La2Pd2PBiO2 (P4mm, No. 99), at 5 GPa
functional: PBEsol+DMFT
largest local d moment surviving at long times in the paramagnet: 0.011 μ_B
maximum instantaneous local moment of a d shell: 0.762 μ_B
quasiparticle mass enhancement: 1.016

ZnSc2SeTe3 (P1, No. 1)
functional: HSE06
calculated VBM–CBM gap: 2.07 eV

TiNi2Si2 (I4/mmm, No. 139)
functional: PET-OMat-S (machine-learned potential)
average volume per atom: 12.9 A^3/atom

VPdNi2Ge2 (P4mm, No. 99), at 15 GPa
functional: PET-OMAD-S (machine-learned potential)
remark: without LO-TO splitting
ω_max(Γ): 341 cm^-1

tetragonal double perovskite Sr2GaSbO6
functional: PET-OMAD-S (machine-learned potential)
average volume per atom: 12.2 A^3/atom

kotulskite (palladium monotelluride), +1.2% uniaxial strain along [1-100]
functional: r2SCAN
mean density of states in a window of roughly ±0.2 eV centred on E_F: 0.513 states/eV per atom
mean Fermi speed: 5.762 10⁵ m/s
E_strain: 0.476 meV per atom
uniaxial stress σ (positive in tension): 0.624 GPa

BaSrMg (F-43m, No. 216)
functional: rev-vdW-DF2
mean density of states in a window of roughly ±0.2 eV centred on E_F: 1.605 states/eV per atom
mean Fermi speed: 2.580 10⁵ m/s

La3PSe2 (C2/m, No. 12)
functional: r2SCAN
length of lattice vector a: 7.444 angstrom
b: 12.99 angstrom
lattice constant c: 4.292 angstrom
ρ: 5.930 g cm⁻³
mean nearest-neighbour distance: 3.001 angstrom
mean nearest-neighbour (NN) distance of selenium for a coordination number of 6: 3.079 angstrom

ZrPtSSe3 (P3m1, No. 156)
functional: rVV10
formation energy from the elements: -0.93 eV per atom

β-gallium(II) selenide, +2% biaxial strain in the (10-10) plane, other dimensions held
functional: HSE06+D3
mean nearest-neighbour distance: 2.458 angstrom
smallest first-neighbour distance of gallium: 2.454 angstrom
longest Ga–X distance (X = first-shell neighbor): 2.475 angstrom

CaWSe4 (I4_1/a, No. 88)
functional: PET-MAD-S 1.6 (machine-learned potential)
average volume per atom: 27.5 A^3/atom

bismuth tetratitanate (C2/m, No. 12), +1% biaxial strain in the (001) plane
functional: AM05
calculated direct band gap: 2.486 eV

InGa4P3Sb2 (R3m, No. 160)
functional: SevenNet-l3i5 (machine-learned potential)
formation energy from the elements: -0.22 eV per atom

ScNbS4 (P2/c)
functional: HSE06
remark: without LO-TO splitting
ω_max(Γ): 432 cm^-1

Sc3Ru2Cu (P4/mmm, No. 123)
functional: r2SCAN
mean density of states in a window of roughly ±0.2 eV centred on E_F: 0.547 states/eV per atom
orientationally averaged unscreened plasma frequency: 4.876 eV
basal-plane Drude plasma energy ħω_p: 4.621 eV
ω_p ∥ c: 5.349 eV
orientation-averaged ρλ product: 12.16 10⁻¹⁶ Ω m²
basal-plane resistivity scaling figure of merit (ρ_0λ): 12.38 10⁻¹⁶ Ω m²

IrC (P6_3/mmc, No. 194)
functional: rSCAN
mean density of states in a window of roughly ±0.2 eV centred on E_F: 0.760 states/eV per atom
mean Fermi speed: 3.654 10⁵ m/s